First-principles data

alpha-aluminum oxide (R$\bar{3}$c), lanthanum–copper complex (La$_{\mathrm{Al}}$–Cu$_{\mathrm{i}}$), charge 0, spin 1/2, about C1 symmetry, nucleus: O with 3 Al at 1.78 to 1.92 Å and 1 Cu at 1.95 Å, 1.95 Å from the atom with the most spin
functional: HSE
remark: this charge is never the stable one
principal ¹⁷O hyperfine value (smallest in size): -152 MHz
principal ¹⁷O hyperfine value (middle in size): -152 MHz
principal ¹⁷O hyperfine value (largest in size): -218 MHz
core-polarization part of the isotropic ¹⁷O hyperfine coupling: 16.0 MHz

ordered Hf$_{0.5}$Zr$_{0.5}$O$_2$ (Pc), gallium–tungsten complex (Ga$_{\mathrm{Hf}}$–W$_{\mathrm{Hf}}$), polar orthorhombic phase, Hf and Zr in alternate (001) planes, charge 0, spin 1/2, about C1 symmetry, nucleus: O with 1 W at 2.04 Å, 2 Zr at 2.15 to 2.33 Å and 1 Hf at 2.31 Å, 2.04 Å from the atom with the most spin
functional: HSE
principal ¹⁷O hyperfine value (smallest in size): 4.85 MHz
principal ¹⁷O hyperfine value (middle in size): 6.13 MHz
principal ¹⁷O hyperfine value (largest in size): -9.83 MHz
core-polarization part of the isotropic ¹⁷O hyperfine coupling: 2.28 MHz